| crystal | space group | method | remark | ΔE_mix vs. C2/m Ir3Al4 and C2/m Pt3Al4 [meV atom⁻¹] |
|---|---|---|---|---|
| Ir2PtAl4 | C2/m | r²SCAN | doubtful: it includes the strain energy of another functional's geometry | -0.628 |